Relaxed structures from a DFT study of the Ga vacancy at the Ga core of the 30° Shockley partial in GaSb (F-43m)

They can include metastable forms and reference structures, such as a clean host or a free molecule. Learned potentials proposed many of the starting structures, and made any amorphous part.

The defect in the perfect supercell (Ga287Sb288, charge -2, net moment 1 μB), relaxed in r2SCAN:
575
Lattice="22.5373 -21.2484 0 22.5373 21.2484 0 0 0 17.3492" pbc="T T T"
Sb 22.533 -18.595 0
Ga 25.036 -17.707 0
Sb 17.526 -15.056 0.001
Sb 25.04 -15.051 0
Ga 20.029 -14.168 0
Sb 12.518 -11.511 0
Sb 20.031 -11.511 0
Sb 27.547 -11.509 0
Ga 15.023 -10.625 0
Ga 22.537 -10.626 0
Sb 15.024 -7.967 0
Sb 22.54 -7.969 0
Ga 10.012 -7.079 0
Ga 17.529 -7.081 0
Ga 25.049 -7.088 -0.001
Sb 10.015 -4.421 -0.001
Sb 17.531 -4.424 -0.001
Sb 25.053 -4.431 -0.001
Ga 5 -3.54 0
Ga 12.52 -3.534 -0.001
Ga 20.038 -3.539 -0.001
Sb 5.005 -0.883 0
Sb 12.522 -0.877 -0.001
Sb 27.558 -0.895 0
Sb 42.565 -0.894 0.001
Ga 7.509 0.008 0
Ga 22.544 0 -0.001
Ga 45.063 -0.004 0.001
Sb 30.055 2.646 0
Sb 37.56 2.645 0.002
Sb 7.514 2.664 -0.001
Ga 25.045 3.541 -0.001
Ga 32.56 3.529 -0.001
Ga 40.062 3.533 0
Ga 10.018 3.56 -0.002
Sb 25.039 6.198 -0.001
Sb 32.554 6.19 0
Ga 27.544 7.082 0
Ga 35.056 7.079 0.001
Sb 27.541 9.74 -0.001
Ga 22.52 10.629 -0.001
Ga 30.045 10.625 0
Sb 30.046 13.282 -0.001
Ga 17.402 14.126 0.005
Ga 25.025 14.164 -0.001
Sb 25.034 16.822 -0.001
Ga 20.007 17.693 0.001
Ga 33.823 -10.596 2.144
Sb 33.829 -7.945 2.136
Ga 36.382 -7.136 2.081
Ga 31.334 -3.567 2.146
Sb 16.252 9.782 2.131
Sb 18.758 13.289 2.149
Ga 21.279 -17.711 2.169
Sb 21.282 -15.053 2.17
Sb 28.801 -15.045 2.167
Ga 16.274 -14.169 2.169
Ga 23.787 -14.166 2.169
Sb 16.274 -11.511 2.169
Sb 23.789 -11.51 2.169
Sb 31.314 -11.497 2.16
Ga 11.265 -10.623 2.168
Ga 18.779 -10.625 2.169
Ga 26.296 -10.624 2.167
Sb 11.267 -7.965 2.168
Sb 18.781 -7.968 2.168
Sb 26.303 -7.969 2.168
Ga 13.771 -7.079 2.168
Ga 21.288 -7.084 2.168
Ga 28.817 -7.094 2.155
Sb 36.304 -4.458 2.158
Sb 6.258 -4.424 2.168
Sb 13.773 -4.422 2.168
Sb 21.291 -4.426 2.168
Sb 28.817 -4.436 2.165
Ga 38.802 -3.567 2.15
Ga 8.761 -3.536 2.168
Ga 16.279 -3.536 2.167
Ga 23.8 -3.545 2.167
Sb 1.247 -0.887 2.169
Sb 8.764 -0.879 2.168
Sb 16.279 -0.879 2.166
Sb 23.797 -0.888 2.167
Sb 31.314 -0.904 2.167
Sb 38.81 -0.902 2.168
Ga 3.749 0.001 2.169
Ga 11.268 0.012 2.168
Ga 18.784 0.008 2.166
Ga 26.305 -0.007 2.167
Ga 33.822 -0.028 2.158
Ga 41.309 -0.01 2.167
Sb 33.81 2.638 2.166
Sb 41.315 2.649 2.17
Sb 3.755 2.658 2.168
Sb 11.271 2.668 2.166
Sb 18.781 2.665 2.163
Sb 26.298 2.651 2.168
Ga 6.259 3.549 2.167
Ga 21.287 3.548 2.166
Ga 28.804 3.536 2.168
Ga 36.31 3.532 2.169
Ga 13.774 3.564 2.164
Sb 13.771 6.219 2.157
Sb 21.281 6.203 2.163
Sb 28.797 6.194 2.168
Sb 36.308 6.192 2.17
Ga 8.768 7.099 2.163
Ga 16.269 7.126 2.154
Ga 23.786 7.086 2.168
Ga 31.302 7.079 2.168
Sb 23.783 9.742 2.165
Sb 31.3 9.738 2.168
Ga 18.762 10.639 2.164
Ga 26.286 10.625 2.168
Sb 26.288 13.282 2.167
Ga 21.261 14.161 2.165
Ga 28.791 14.167 2.168
Sb 21.278 16.818 2.166
Ga 23.778 17.703 2.17
Sb 22.534 -18.595 4.338
Ga 25.037 -17.706 4.337
Sb 17.526 -15.055 4.339
Sb 25.042 -15.05 4.337
Ga 20.029 -14.168 4.338
Ga 27.547 -14.161 4.335
Sb 12.518 -11.51 4.337
Sb 20.031 -11.511 4.338
Sb 27.552 -11.506 4.336
Ga 15.022 -10.624 4.337
Ga 22.537 -10.625 4.338
Ga 30.061 -10.621 4.33
Sb 15.023 -7.966 4.337
Sb 22.54 -7.968 4.337
Sb 30.065 -7.966 4.333
Ga 10.013 -7.079 4.337
Ga 17.528 -7.081 4.337
Ga 25.049 -7.087 4.335
Ga 32.583 -7.098 4.313
Sb 10.016 -4.422 4.337
Sb 17.531 -4.423 4.336
Sb 25.052 -4.43 4.336
Sb 32.565 -4.437 4.335
Sb 40.058 -4.434 4.332
Ga 27.563 -3.552 4.333
Ga 35.076 -3.563 4.326
Ga 5.002 -3.54 4.338
Ga 12.52 -3.534 4.336
Ga 20.038 -3.539 4.336
Sb 5.006 -0.883 4.338
Sb 12.522 -0.878 4.336
Sb 20.037 -0.882 4.335
Sb 27.556 -0.893 4.337
Sb 35.061 -0.9 4.339
Sb 42.564 -0.893 4.338
Ga 7.51 0.007 4.337
Ga 15.027 0.011 4.335
Ga 22.544 0 4.336
Ga 30.065 -0.013 4.335
Ga 37.563 -0.014 4.336
Sb 30.055 2.647 4.338
Sb 37.56 2.647 4.34
Sb 7.513 2.663 4.336
Sb 15.026 2.667 4.333
Sb 22.54 2.656 4.335
Ga 25.046 3.539 4.337
Ga 32.56 3.529 4.336
Ga 40.062 3.535 4.338
Ga 10.018 3.555 4.335
Ga 17.529 3.559 4.331
Sb 10.02 6.209 4.333
Sb 17.522 6.214 4.324
Sb 25.041 6.196 4.336
Sb 32.554 6.19 4.337
Ga 12.525 7.102 4.332
Ga 20.029 7.091 4.334
Ga 27.545 7.081 4.338
Ga 35.056 7.08 4.338
Sb 20.025 9.744 4.33
Sb 27.543 9.739 4.337
Sb 12.522 9.754 4.325
Ga 15.031 10.636 4.327
Ga 22.529 10.626 4.335
Ga 30.046 10.623 4.338
Sb 15.019 13.286 4.324
Sb 22.53 13.281 4.332
Sb 30.048 13.281 4.337
Ga 17.524 14.154 4.332
Ga 25.032 14.164 4.337
Sb 25.037 16.821 4.338
Ga 20.021 17.696 4.337
Ga 22.528 21.243 4.338
Ga 21.279 -17.711 6.507
Sb 21.283 -15.054 6.506
Sb 28.801 -15.045 6.505
Ga 16.273 -14.168 6.507
Ga 23.787 -14.166 6.506
Sb 16.274 -11.51 6.506
Sb 23.791 -11.509 6.505
Sb 31.31 -11.501 6.504
Ga 11.265 -10.624 6.506
Ga 18.778 -10.625 6.506
Ga 26.299 -10.624 6.505
Sb 11.267 -7.966 6.506
Sb 18.78 -7.967 6.506
Sb 26.302 -7.968 6.506
Sb 33.811 -7.964 6.506
Ga 13.771 -7.079 6.506
Ga 21.287 -7.083 6.505
Ga 28.815 -7.091 6.505
Ga 36.323 -7.095 6.506
Sb 6.259 -4.424 6.506
Sb 13.773 -4.422 6.505
Sb 21.291 -4.426 6.505
Sb 28.81 -4.433 6.507
Sb 36.309 -4.436 6.511
Ga 31.322 -3.558 6.508
Ga 38.814 -3.56 6.51
Ga 8.762 -3.536 6.506
Ga 16.278 -3.536 6.505
Ga 23.8 -3.545 6.506
Sb 1.247 -0.887 6.507
Sb 8.764 -0.88 6.506
Sb 16.279 -0.879 6.504
Sb 23.797 -0.888 6.505
Sb 31.31 -0.897 6.509
Sb 38.81 -0.898 6.509
Ga 3.75 0.001 6.506
Ga 11.269 0.01 6.505
Ga 18.784 0.009 6.504
Ga 26.305 -0.007 6.507
Ga 33.816 -0.014 6.511
Ga 41.311 -0.011 6.508
Sb 33.807 2.646 6.509
Sb 41.314 2.649 6.508
Sb 3.755 2.658 6.506
Sb 11.27 2.665 6.504
Sb 18.78 2.665 6.502
Sb 26.298 2.651 6.506
Ga 6.259 3.548 6.505
Ga 21.287 3.545 6.504
Ga 28.804 3.534 6.508
Ga 36.31 3.534 6.508
Ga 13.775 3.555 6.504
Sb 13.773 6.208 6.503
Sb 21.283 6.2 6.503
Sb 28.798 6.193 6.507
Sb 36.307 6.193 6.507
Ga 8.77 7.094 6.504
Ga 16.279 7.092 6.502
Ga 23.787 7.084 6.505
Ga 31.303 7.076 6.508
Sb 16.274 9.742 6.5
Sb 23.785 9.74 6.504
Sb 31.3 9.736 6.507
Ga 11.284 10.63 6.504
Ga 18.778 10.627 6.503
Ga 26.288 10.624 6.506
Sb 18.779 13.281 6.506
Sb 26.29 13.281 6.506
Ga 21.28 14.16 6.506
Ga 28.793 14.166 6.506
Sb 21.278 16.818 6.508
Ga 23.78 17.703 6.507
Sb 22.533 -18.596 8.676
Ga 25.037 -17.707 8.675
Sb 17.525 -15.056 8.675
Sb 25.041 -15.05 8.674
Ga 20.029 -14.168 8.675
Ga 27.547 -14.161 8.675
Sb 12.518 -11.51 8.675
Sb 20.031 -11.511 8.674
Sb 27.551 -11.506 8.674
Ga 15.022 -10.624 8.675
Ga 22.536 -10.625 8.674
Ga 30.061 -10.622 8.679
Sb 15.023 -7.966 8.675
Sb 22.54 -7.968 8.674
Sb 30.064 -7.967 8.679
Ga 10.013 -7.079 8.675
Ga 17.528 -7.081 8.674
Ga 25.049 -7.087 8.676
Ga 32.583 -7.101 8.7
Sb 10.016 -4.422 8.675
Sb 17.531 -4.423 8.674
Sb 25.052 -4.43 8.675
Sb 32.566 -4.44 8.683
Sb 40.056 -4.436 8.686
Ga 27.563 -3.552 8.681
Ga 35.077 -3.567 8.698
Ga 5.002 -3.54 8.675
Ga 12.52 -3.535 8.674
Ga 20.038 -3.539 8.674
Sb 5.006 -0.883 8.675
Sb 12.522 -0.878 8.674
Sb 20.036 -0.881 8.673
Sb 27.556 -0.893 8.677
Sb 35.062 -0.904 8.683
Sb 42.563 -0.894 8.678
Ga 7.509 0.007 8.674
Ga 15.026 0.01 8.674
Ga 22.544 0 8.674
Ga 30.066 -0.014 8.683
Ga 37.563 -0.016 8.683
Sb 30.055 2.646 8.678
Sb 37.56 2.645 8.677
Sb 7.513 2.662 8.674
Sb 15.026 2.666 8.674
Sb 22.54 2.656 8.674
Ga 25.046 3.54 8.675
Ga 32.561 3.527 8.683
Ga 40.062 3.534 8.677
Ga 10.018 3.554 8.674
Ga 17.53 3.556 8.674
Sb 10.02 6.208 8.675
Sb 17.525 6.21 8.678
Sb 25.04 6.196 8.675
Sb 32.554 6.188 8.678
Ga 12.526 7.101 8.675
Ga 20.03 7.09 8.673
Ga 27.545 7.081 8.675
Ga 35.056 7.079 8.676
Sb 20.027 9.743 8.676
Sb 27.543 9.739 8.675
Sb 12.523 9.752 8.682
Ga 15.033 10.633 8.675
Ga 22.53 10.626 8.674
Ga 30.046 10.624 8.675
Sb 15.019 13.283 8.686
Sb 22.53 13.281 8.678
Sb 30.047 13.282 8.675
Ga 17.523 14.151 8.68
Ga 25.032 14.164 8.675
Sb 25.037 16.821 8.676
Ga 20.02 17.694 8.679
Ga 22.527 21.243 8.676
Ga 21.278 -17.712 10.844
Sb 21.282 -15.054 10.843
Sb 28.801 -15.045 10.843
Ga 16.273 -14.17 10.844
Ga 23.786 -14.166 10.843
Sb 16.274 -11.511 10.843
Sb 23.788 -11.51 10.841
Sb 31.313 -11.498 10.848
Ga 11.265 -10.623 10.844
Ga 18.779 -10.625 10.843
Ga 26.295 -10.625 10.843
Sb 11.267 -7.966 10.844
Sb 18.781 -7.968 10.842
Sb 26.302 -7.969 10.844
Ga 13.771 -7.079 10.844
Ga 21.287 -7.084 10.842
Sb 6.258 -4.424 10.844
Sb 13.773 -4.422 10.843
Sb 21.29 -4.426 10.842
Sb 28.817 -4.436 10.848
Ga 8.761 -3.536 10.843
Ga 16.278 -3.536 10.843
Ga 23.799 -3.545 10.844
Sb 1.247 -0.888 10.845
Sb 8.764 -0.879 10.843
Sb 16.279 -0.879 10.843
Sb 23.796 -0.888 10.843
Ga 3.749 0.001 10.843
Ga 11.268 0.011 10.843
Ga 18.784 0.007 10.843
Ga 26.305 -0.007 10.846
Ga 41.307 -0.012 10.849
Sb 41.313 2.647 10.845
Sb 3.755 2.657 10.844
Sb 11.271 2.667 10.843
Sb 18.781 2.664 10.843
Sb 26.298 2.651 10.844
Ga 6.258 3.548 10.843
Ga 21.287 3.547 10.843
Ga 28.803 3.535 10.846
Ga 36.309 3.531 10.847
Ga 13.774 3.562 10.843
Sb 13.772 6.216 10.848
Sb 21.281 6.202 10.844
Sb 28.797 6.194 10.845
Sb 36.307 6.191 10.845
Ga 8.768 7.098 10.845
Ga 16.272 7.118 10.847
Ga 23.786 7.086 10.843
Ga 31.302 7.079 10.845
Sb 23.783 9.741 10.845
Sb 31.299 9.738 10.844
Ga 18.764 10.637 10.841
Ga 26.286 10.625 10.843
Sb 26.288 13.282 10.845
Ga 21.26 14.159 10.845
Ga 28.791 14.167 10.844
Sb 21.276 16.816 10.849
Ga 23.776 17.702 10.844
Ga 33.823 -10.6 10.863
Sb 33.83 -7.949 10.876
Ga 28.817 -7.094 10.856
Ga 36.387 -7.147 10.934
Sb 36.306 -4.469 10.866
Ga 31.335 -3.571 10.871
Ga 38.801 -3.571 10.87
Sb 31.315 -0.907 10.852
Sb 38.809 -0.906 10.851
Ga 33.825 -0.036 10.866
Sb 33.811 2.632 10.852
Sb 16.257 9.772 10.865
Sb 18.758 13.287 10.863
Sb 22.532 -18.597 13.013
Ga 25.035 -17.708 13.012
Sb 17.525 -15.057 13.012
Sb 25.039 -15.052 13.011
Ga 20.029 -14.169 13.012
Ga 27.543 -14.163 13.012
Sb 12.518 -11.511 13.013
Sb 20.031 -11.511 13.011
Sb 27.545 -11.51 13.01
Ga 15.022 -10.625 13.012
Ga 22.536 -10.626 13.011
Ga 30.05 -10.62 13.019
Sb 15.024 -7.967 13.012
Sb 22.539 -7.969 13.011
Sb 30.078 -7.969 13.017
Ga 10.012 -7.079 13.012
Ga 17.529 -7.081 13.012
Ga 25.048 -7.088 13.012
Sb 32.592 -4.475 13.025
Sb 40.052 -4.454 13.036
Sb 10.015 -4.422 13.012
Sb 17.531 -4.424 13.011
Sb 25.053 -4.431 13.012
Ga 27.565 -3.555 13.018
Ga 4.999 -3.54 13.012
Ga 12.52 -3.534 13.012
Ga 20.038 -3.539 13.012
Sb 5.005 -0.883 13.012
Sb 12.521 -0.877 13.011
Sb 20.037 -0.882 13.011
Sb 27.557 -0.895 13.014
Sb 35.072 -0.947 13.031
Sb 42.563 -0.897 13.015
Ga 7.509 0.008 13.011
Ga 15.026 0.012 13.011
Ga 22.544 0 13.012
Ga 30.067 -0.015 13.019
Ga 37.558 -0.022 13.022
Ga 45.062 -0.006 13.013
Sb 30.055 2.646 13.014
Sb 37.559 2.641 13.014
Sb 7.514 2.664 13.012
Sb 15.025 2.668 13.011
Sb 22.539 2.657 13.012
Ga 25.045 3.541 13.012
Ga 32.56 3.529 13.016
Ga 40.06 3.532 13.014
Ga 10.018 3.56 13.011
Ga 17.528 3.562 13.011
Sb 10.023 6.214 13.013
Sb 17.52 6.218 13.014
Sb 25.039 6.198 13.012
Sb 32.554 6.19 13.013
Ga 12.522 7.131 13.012
Ga 20.025 7.1 13.01
Ga 27.544 7.082 13.013
Ga 35.056 7.079 13.013
Sb 27.541 9.74 13.013
Sb 12.528 9.782 13.04
Sb 20.015 9.753 13.016
Ga 22.52 10.629 13.011
Ga 30.045 10.625 13.013
Ga 15.01 10.781 13.009
Sb 22.521 13.284 13.016
Sb 30.046 13.282 13.013
Ga 17.392 14.119 13.003
Ga 25.024 14.164 13.012
Sb 25.034 16.821 13.013
Ga 20.002 17.691 13.014
Ga 32.618 -7.154 13.129
Ga 35.124 -3.633 13.107
Sb 14.86 13.419 13.273
Ga 21.277 -17.711 15.181
Sb 21.282 -15.054 15.181
Sb 28.799 -15.047 15.18
Ga 16.274 -14.17 15.181
Ga 23.786 -14.166 15.18
Sb 16.274 -11.511 15.181
Sb 23.788 -11.51 15.18
Sb 31.315 -11.495 15.179
Ga 11.265 -10.624 15.181
Ga 18.779 -10.626 15.18
Ga 26.295 -10.625 15.18
Ga 33.78 -10.48 15.175
Sb 11.267 -7.965 15.181
Sb 18.781 -7.968 15.18
Sb 26.301 -7.969 15.18
Sb 34.126 -7.862 15.181
Ga 13.771 -7.079 15.18
Ga 21.288 -7.084 15.18
Ga 28.815 -7.099 15.18
Sb 36.349 -4.73 15.199
Sb 6.257 -4.424 15.18
Sb 13.773 -4.422 15.18
Sb 21.291 -4.427 15.18
Sb 28.822 -4.438 15.181
Ga 31.344 -3.574 15.184
Ga 38.724 -3.581 15.185
Ga 8.76 -3.535 15.18
Ga 16.278 -3.536 15.18
Ga 23.8 -3.546 15.18
Sb 1.246 -0.889 15.181
Sb 8.764 -0.878 15.18
Sb 16.279 -0.878 15.179
Sb 23.797 -0.888 15.18
Sb 31.317 -0.909 15.183
Sb 38.81 -0.912 15.184
Ga 3.747 0 15.181
Ga 11.268 0.013 15.18
Ga 18.784 0.009 15.179
Ga 26.305 -0.007 15.181
Ga 33.824 -0.029 15.184
Ga 41.304 -0.015 15.183
Sb 33.81 2.637 15.182
Sb 41.313 2.647 15.182
Sb 3.753 2.656 15.18
Sb 11.27 2.669 15.179
Sb 18.78 2.666 15.179
Sb 26.298 2.652 15.181
Ga 6.256 3.548 15.18
Ga 21.286 3.55 15.179
Ga 28.804 3.536 15.181
Ga 36.31 3.53 15.182
Ga 13.773 3.566 15.178
Sb 13.77 6.221 15.177
Sb 21.279 6.205 15.178
Sb 28.797 6.194 15.181
Sb 36.308 6.191 15.181
Ga 8.765 7.105 15.179
Ga 16.266 7.136 15.176
Ga 23.784 7.088 15.18
Ga 31.302 7.079 15.181
Sb 23.779 9.743 15.18
Sb 31.299 9.738 15.181
Sb 16.238 9.791 15.172
Ga 26.283 10.626 15.18
Ga 18.744 10.657 15.178
Sb 18.732 13.307 15.178
Sb 26.285 13.283 15.18
Ga 21.239 14.157 15.18
Ga 28.789 14.167 15.181
Sb 21.273 16.817 15.181
Ga 23.772 17.701 15.18
Sb 14.866 13.434 17.096
Ga 32.619 -7.149 17.232
Ga 27.544 -14.162 17.347
Ga 30.052 -10.618 17.339
Sb 30.079 -7.968 17.344
Sb 32.593 -4.47 17.345
Sb 40.056 -4.448 17.333
Ga 27.565 -3.554 17.345
Ga 35.122 -3.612 17.269
Sb 20.037 -0.882 17.347
Sb 35.07 -0.933 17.343
Ga 15.026 0.013 17.347
Ga 30.067 -0.014 17.346
Ga 37.559 -0.018 17.346
Sb 15.025 2.669 17.346
Sb 22.539 2.657 17.347
Ga 17.527 3.563 17.345
Sb 10.023 6.214 17.344
Sb 17.519 6.22 17.34
Ga 12.522 7.133 17.341
Ga 20.025 7.101 17.346
Sb 12.523 9.784 17.314
Sb 20.015 9.754 17.34
Ga 15.002 10.784 17.326
Sb 22.521 13.284 17.344
